| crystal | symmetry | functional | volume [Å³ per atom] |
|---|---|---|---|
| orthorhombic InMnBa2Te5 | Cmc2_1 | r2SCAN+rVV10 | 35.0 |